Calculated properties

Formula; Space group; Functional; Valence spin splitting [meV]; Valence spin splitting coefficient α [eV Å]; Conduction spin splitting [meV]; Conduction spin splitting coefficient α [eV Å]
C8H16N6O6S2; P-1; r2SCAN + SOC; 0.00; 0.00; 0.00; 0.00
Hg2TeO4; C2/c; r2SCAN + SOC; 0.00; 0.00; 0.00; 0.00